We ran r2SCAN+rVV10 on AlV<sub>5</sub> [C2/m] and found that its DOS within ~0.4 eV of E<sub>F</sub> is 0.982 states/eV per atom. When EuZnAl3 [F222] is calculated with HSE, the net magnetization is 1.4 μ_B/atom. We ran HSE on Al<sub>Ge</sub> in stannite copper cadmium germanium selenide [I-42m] (1 in 4) and found that its calculated occupied-unoccupied gap is 0.000 eV. We ran PET-OMat-S (machine-learned potential) on neutral H<sub>i</sub> in Ir<sub>2</sub>RuY<sub>4</sub> [R-3m] (28-atom cell, from the pure elements) and found that its formation energy is -0.6 eV.